With r²SCAN, we obtain for Gd<sub>2</sub>YbSnC [#123] a mass density of 8.62 g cm⁻³, an energy relative to competing phases of -40 meV atom⁻¹, an E<sub>coh</sub> per atom of 4.87 eV atom⁻¹ and a DOS(E<sub>F</sub>) of 0.78 per eV per atom. With DD-r2SCANH with spin-orbit coupling, we obtain for elpasolite Cs<sub>2</sub>KAlF<sub>6</sub> [#225] a computed E<sub>gap</sub> of 12.62 eV. Calculations on UNiSn [#216] with GGA-PBE yield a highest magnetic moment on any atom of 1.83 Bohr magnetons, a magnetization of 0.36 T, an absolute spin polarisation at the Fermi level of 99 % and an E(lowest non-FM order) − E(FM) of 12.3 meV per magnetic atom. Calculations on K<sub>2</sub>Na<sub>2</sub>PdSe<sub>4</sub> [#65] with r2SCAN+rVV10 yield a formation energy per atom of -0.97 eV atom⁻¹. Calculations on LiSbS<sub>2</sub> [#62] (gap: HSE06, wavelength: 589, thickness: 500) with r2SCAN+D4 with independent particles and HSE06's gap, where absorption reaches 1 per μm yield a threshold energy hν for an absorption coefficient of 1 per micron of 2.47 eV. Calculations on PbFeO<sub>2</sub>F [#74] with r²SCAN yield a formation energy per atom of -1.76 eV atom⁻¹. Calculations on CaEuSi<sub>2</sub>N<sub>4</sub> [#82] with r²SCAN yield a V/N of 12.5 Å^3/atom. With r²SCAN, we obtain for CsClF<sub>2</sub> [#72] a computed minimum direct band gap of 4.08 eV.